Simulation summary

1. Be3In2Si6O18 in P6/mcc: r²SCAN B0 170 GPa
2. K3RhHfSb3F24(102) surface in Pmm2: r²SCAN (remark: may be polar) surface energy σ 0.2 J m⁻²
3. LuHf2Os6(11-26) surface in R-3m: r²SCAN surface energy σ 2.8 J m⁻²
4. Mg3Mo2O9 in Pnma: r²SCAN heat of formation -2.5 eV per atom
5. Sr3Te2Br2 in I213: HSE06 computed direct gap Eg^dir 3.51 eV
6. TeO3 in R-3c: HSE06 with spin-orbit coupling where it matters, over all directions me* 0.51 m0
7. BiZr4Te3 in Pmmn: r²SCAN+rVV10 rigidity modulus 36 GPa, Young's modulus (Y) 87 GPa
8. KNaAl2Te2S2(001) surface in C2/c: band alignment in G0W0 (on r²SCAN's bands) G0W0 ionization potential 6.64 eV, G0W0 electron affinity 2.39 eV, G0W0 driving force for photocatalytic hydrogen evolution at pH 7 1.64 eV, hole driving force for water oxidation (G0W0, pH 7) 1.38 eV, lower of the G0W0 driving forces for HER and OER on the most stable facet at pH 7 1.38 eV